Computed values

Calculations on the reaction CoO(OH)(g) + e⁻ → CoO⁻(g) + OH(g) with r2SCAN-D4//ωB97X-D3(BJ) (remark: not checked against measurements; a ground state's spin is unsure) yield an E_th (thermochemical, 0 K) of 2.46 eV. Calculations on free-electron attachment to vapor-phase C2F5Br releasing one fluorine atom and leaving CF2BrCF2⁻ as a loosely bound adduct of its fragments (parent molecule: bromopentafluoroethane) with CCSD(T)//ωB97X-D3(BJ) (remark: not checked against measurements) yield an E_th (thermochemical, 0 K) of 2.44 eV. Calculations on the HfBr2 + Br⁻ channel of DEA to gaseous HfBr3 with r2SCAN-D4//ωB97X-D3(BJ) (remark: not checked against measurements) yield an E_th (thermochemical, 0 K) of 1.41 eV. Calculations on the IrO + I⁻ channel of DEA to gaseous IrOI with CCSD(T)//ωB97X-D3(BJ) (remark: not checked against measurements; some of this molecule's thresholds have a large triples correction; a ground state's spin is unsure) yield an E_th (thermochemical, 0 K) of 0.04 eV.